| crystal | system | functional | remark | core-level C 1s binding-energy shift (relative to C bonded to 2 O and C in gaseous EtCOOH) [eV] |
|---|---|---|---|---|
| dehydrated amorphous SiO2 surface exposing strained silicon atoms and bearing 1.4 free OH groups per square nanometer | C atom (in C3H5O2; bonded to 2 O and C) of reacted EtCOOH (split into C3H5O2 (on Si) and H (on O)), coverage 0.69 × 10¹⁴ cm⁻² | PBEsol ΔSCF on r²SCAN+rVV10 geometries | not checked against measurements; one small patch, and a learned potential made the glass; the surface is metastable, as it has a lower form; other products may be lower; less sure, as electrons probably drifted into a level that the hole pulls down | -0.07 |